- Fe4Co3, (001) film, about 10 Å thick ({100} on the underlying cubic axes): DFT (PBEsol) magnetization M 2.4 Bohr magnetons per atom
- Cr2Nb2C3Si (space group P3m1), Mn substituting for Cr (site 2 of 4), 8.33% Mn: BEEF-vdW electronic density of states near the Fermi level (within about 0.4 eV) 0.584 states/eV per atom, spin polarization near EF 28.08 %, total spin magnetic moment of the cell 22.98 μB, maximum spin magnetic moment on a single atom 2.696 μB
- Cr2GaC MAX phase (space group P63/mmc): DFT-LDA electronic density of states near the Fermi level (within about 0.4 eV) 0.877 states/eV per atom
- Sr2IrPt3Al4 (space group P-4m2), neutral Pt vacancy (V_Pt) (4-fold site), 30-atom supercell: HSE06 hybrid DFT electronic density of states near the Fermi level (within about 0.4 eV) 0.369 states/eV per atom